First-principles data

## monoclinic Ca8Mn3N8 [C2/m, monoclinic]
DFT-r2SCAN results
remark: only rough, in a semimetal
intermediate-to-maximum principal plasma frequency ratio: 0.20

## tetragonal Y4Ni3Al16 [P4/mmm, tetragonal]
DFT-r2SCAN results
intermediate-to-maximum principal plasma frequency ratio: 1
planar-surface αs: 42 %
visible light transmittance of a film 10 nm thick: 16 %
−Re(ε)/Im(ε) at a wavelength of 633 nm: 0.00
R(633 nm): 55 %
633 nm reflectivity contrast between light polarizations: 0 points